{"compound": "Ni on Si's site near the interface of pseudomorphic Si0.75Ge0.25 on Si(001)", "system": "depth 1.9 Å in Si (interface 1), site coordinated by 4 Si", "method": "DFT (r2SCAN)", "remark": "one site in one model", "effective correlation energy U_eff at charge state +1 [eV]": 0.13, "effective correlation energy U_eff at charge state 0 [eV]": 0.42, "effective correlation energy U_eff at charge state -1 [eV]": 0.35}
{"compound": "amorphous Ga-Zn-O with Ga:Zn = 1:1", "system": "Ga atom (bonded to 4 O; 3.27 Å from the defect) at interstitial H (charge +1; as a hydroxyl; nearest metals Zn at 2.4 Å, Zn at 2.4 Å, Zn at 2.4 Å, Zn at 2.7 Å and Ga at 2.7 Å)", "method": "DFT (r2SCAN)", "remark": "not checked against measurements; a learned potential made the glass; without the cell's charged background, about 0.2 eV higher per unit of positive charge; with the core hole its sign may differ", "initial-state Ga 1s binding energy relative to the average for gallium in the defect-free film [eV]": 0.10, "initial-state contribution to the Ga 1s binding energy shift, referenced to the same atom with no defect present [eV]": 0.07}
{"compound": "cubic gallium monoarsenide", "system": "vacancy–beryllium defect pair (V_As–Be_Ga), ground-state structure at each charge state q", "method": "hybrid DFT (HSE06)", "defect level E(+2/0) − E_v, hydrostatic strain with ΔV/V₀ = -1.5% [eV]": 0.255, "defect level E(+2/0) − E_v, hydrostatic strain with ΔV/V₀ = +1.5% [eV]": 0.455, "defect level (+2/0) above E_v with -2% biaxial strain in the (001) plane, in the energetically preferred orientation [eV]": 0.058, "defect level (+2/0) above E_v with +2% biaxial strain in the (001) plane, in the energetically preferred orientation [eV]": 0.342, "(+2/0) charge transition level above the VBM at -1% strain under uniaxial stress along [110], most favorable defect orientation [eV]": 0.216, "(+2/0) charge transition level above the VBM at +1% strain under uniaxial stress along [110], most favorable defect orientation [eV]": 0.345}
{"compound": "bare β-Si3N4 (0001) surface", "system": "surface N atom (bonded to H and 2 Si; 0.3 Å below the adsorbate-free surface's top heavy atom) beside reacted AsH3 (split into AsH (on N and Si), H (on Si) and H (on N)), surface coverage 0.67 nm⁻²", "method": "PBEsol ΔSCF on r2SCAN+rVV10 geometries", "remark": "its lab check passed, but had no case like this; the surface is metastable, as it has a lower form; other products may be lower", "N 1s core-level binding energy (CLBE, from the surface's pre-adsorption vacuum level, aligned to one measured peak) [eV]": 403.68, "N 1s binding energy shift relative to the substrate peak [eV]": 0.86}
{"compound": "clean RuAl(110)", "system": "ordered monolayer of the thiol C11H25NS (R-SH → RS* + ½ H2, R = 11-aminoundecyl), packing density 3.99 molecules/nm², 1 per supercell", "method": "r2SCAN+rVV10 on rev-vdW-DF2 geometries", "remark": "not checked against measurements; r2SCAN+rVV10's magnetism here may be an artefact", "average reaction energy per adsorbate (uncoated surface and gas as reference, negative = favourable) [eV]": -3.29, "work function of the bare surface [eV]": 4.81}
{"compound": "tungsten monocarbide", "space_group": "P-6m2, #187", "system": "vacancy-assisted hafnium migration, on the W sublattice, in a pair with one W vacancy", "method": "optB86b-vdW on r2SCAN geometries", "remark": "not checked against measurements; may not be converged with the cell's size", "E_b(solute–vacancy), with E_b > 0 for attraction [eV]": 0.55}
{"compound": "clean Si0.5Ge0.5(001)(2×1)", "system": "band of the symmetric Si-H stretch of SiH2 bonded to two Si (one mode per cell) at the reacting site after the step Si2H6(g) → Si2H5* + H* (at the two atoms of one dimer (bare Si and bare Si)), in-plane cell area of 2.5 nm²", "method": "DFT (PBEsol)", "remark": "the product may have lower forms", "harmonic frequency [cm⁻¹]": 2114}
{"compound": "subsurface interstitial P under the Mo/Si-terminated tetragonal MoSi2(110) surface", "system": "1.9 P atoms/nm², most stable site 2.15 to 4.3 Å deep", "method": "rev-vdW-DF2", "remark": "metastable, as a structure with a displaced host atom lies over 1 eV lower", "greatest distance moved by a host atom [Å]": 1.16, "host-lattice strain energy [eV]": 5.09}
{"compound": "amorphous In-Ga oxide (In:Ga = 1:1)", "system": "O atom (bonded to 2 In and 2 Ga at 1.97 to 2.21 Å), defect-free, quenched sample 6", "method": "r2SCAN with semicore states", "remark": "such values missed their lab check; a learned potential made the glass", "NQCC C_Q for ¹⁷O [MHz]": 1.85}
{"compound": "bare Ir(111)", "system": "band of the bend of CH bonded to two C and Ir (mixed with the skeletal bend at CH bonded to two C and Ir; the 6th highest in wavenumber of 6 such; one mode per cell) at the reacting site after the step Pt(MeCp)Me3 → Pt(MeCp)Me2* + Me*, 1.0 nm² cell", "method": "r2SCAN+rVV10", "remark": "other bonds also changed, which the equation doesn't show; the product may have lower forms", "portion of the band attributable to the stated motion [%]": 42}
{"compound": "Si2N2O layer on the (001) surface of silicon", "system": "O vacancy (charge +2; 2.8 Å into the amorphous Si2N2O from the interface; nearest its centre are O at 2.1 Å, O at 2.2 Å and Si at 2.6 Å) in a stack", "method": "PBEsol on HSE06 geometries", "remark": "atoms' shifts narrowly missed their lab check; one small model of the interface", "initial-state Si 2p core-level shift (CLS) in binding energy due to the defect for a single atom at 3.4 Å from its centre (higher in value of 2 inequivalent sites there) [eV]": 0.73, "initial-state contribution to the defect-induced N 1s binding-energy shift of an atom 3.4 Å from the defect's center [eV]": 0.59}
{"compound": "sphalerite zinc monoselenide", "system": "manganese at an interstitial site", "method": "hybrid DFT (HSE06)", "remark": "a lower state may be missing; this method missed its lab check on levels", "no-phonon line energy for hole trapping by the defect in charge state +1 [eV]": 2.02, "Franck–Condon relaxation energy on hole trapping by the +1 charge state [eV]": 0.97, "avg. phonon energy (h⁺ capture at q = +1) [meV]": 20, "Huang–Rhys factor (lower bound) for hole capture in the +1 charge state": 47.5, "crossing-point barrier for nonradiative multiphonon hole capture by the center in charge state +1 [eV]": 0.29, "E_em (radiative h⁺ capture, initial charge +1) [eV]": 1.05}